crystal & symmetry & case & functional & total spin magnetic moment of the cell [μ_B] & maximum site-projected spin moment [μ_B] \\
\hline
Li2O & Pnma & Pd substituting for Li (3-fold site), 12.5% Pd & MGGAC & 1 & 0.805 \\